When a Ni atom (bonded to 4 C, and to Si and 2 Ni of the surface) of intact adsorbed Ni(CO)4 on bare (010) surface of NiSi (space group Pnma, b < a and b < c) (coverage 0.89 per nm²) is calculated with r2SCAN ΔSCF on r2SCAN+rVV10 geometries (remark: not checked against measurements; the thin slab distorts; the surface is metastable, as it has a lower form; partly dissociated, with a bond stretched by over 18%; at best metastable, as a reacted form is lower; less sure for a transition metal in a compound), the work-function-corrected Ni 2p3/2 binding energy shift vs. Ni with 4 bonded C neighbours in Ni(CO)$_4$ vapour (Φ of the adsorbate-free surface added) is -3.04 eV, the nickel 2p3/2 chemical shift (initial-state part, relative to nickel bonded to 4 C in Ni(CO)$_4$ vapour, after adding the work function of the surface without adsorbates) is -0.56 eV and the final-state (FS) term of the Ni 2p3/2 CLS (ref. Ni bound to 4 C in Ni(CO)$_4$ gas, adsorbate-free surface WF added) is -2.48 eV.